Compound & Symmetry & System & Theory & Remark & Result \\
\hline
double perovskite Sr2ZnMoO6 & #87 & - & r2SCAN meta-GGA & - & adhesion work on the Pd(001) surface (r2SCAN meta-GGA) 0.95 J m-2; r2SCAN interface energy with Pd(001) 1.73 J m-2; r2SCAN wetting ratio with Pd(001) 0.27 \\
tetragonal Ba2SnO4(001)/rhombohedral Ba3Nb2O8(01-12) heterojunction & - & - & r2SCAN+rVV10 with HSE06 band edges & - & band offset VBM(Ba2SnO4) − VBM(Ba3Nb2O8) 1.79 eV; band offset CBM(Ba2SnO4) − CBM(Ba3Nb2O8) 0.0263 eV \\
monoclinic TaS3(10-1)/cubic TiC(100) interface & - & - & r2SCAN+rVV10 & - & work of separation per unit area 0.498 J m-2; minimum atom–atom distance between film and substrate 1.78 Å; CPD 0.254 eV \\
P63/mmc MoSe2(0001) on P-3m1 BaMg2Sb2(0001) & - & - & r2SCAN+rVV10 & - & work of separation per unit area 0.402 J m-2; minimum atom–atom distance between film and substrate 2.93 Å; potential step due to the interface dipole 0.0911 eV \\
cubic CaS(100)/PbFCl-type LaSF(101) heterojunction, lattice match 3 & - & - & r2SCAN+rVV10 with HSE06 band edges & - & band offset VBM(CaS) − VBM(LaSF) 0.363 eV; band offset CBM(CaS) − CBM(LaSF) 1.41 eV \\
pyrochlore Ca2Ta2O7(110)/SiC(110) [F-43m] interface & - & - & r2SCAN+rVV10 & - & work of separation per unit area 1.28 J m-2; minimum atom–atom distance between film and substrate 1.68 Å; potential step due to the interface dipole -1.51 eV \\
La3AlGe & Pmc21 & partner: MgO(001) & r2SCAN+rVV10 & - & r2SCAN+rVV10 work of adhesion to MgO(001) 0.55 J m-2; wetting ratio with the (001) surface of MgO calculated using r2SCAN with rVV10 nonlocal correlation 0.24 \\
P63/mmc Ti2AlC(0001) on Fm-3m BaO(100) & - & - & r2SCAN+rVV10 & this method failed a lab check: work of separation & work of separation per unit area 1.81 J m-2 \\
cubic YZn(110)/cubic Ca(111) interface, lattice match 2 & - & - & r2SCAN+rVV10 & - & work of separation per unit area 1.54 J m-2; minimum atom–atom distance between film and substrate 3.14 Å; CPD 0.547 eV \\
rosiaite-type PbSb2O6(11-20)/cubic Si(110) interface, lattice match 2 & - & - & r2SCAN+rVV10 & - & work of separation per unit area 2.89 J m-2; minimum atom–atom distance between film and substrate 1.65 Å; potential step due to the interface dipole -0.197 eV \\
PdZr gate on amorphous ZrO2 & - & - & r2SCAN with HSE06 band edges & a learned potential made the glass; doubtful & Schottky barrier to the valence band 4.10 eV \\
tetragonal Ba2Nb5O9(001)/hexagonal PdTe(10-10) interface & - & - & r2SCAN+rVV10 & - & work of separation per unit area 1.14 J m-2; minimum atom–atom distance between film and substrate 3.15 Å; CPD -3.16 eV \\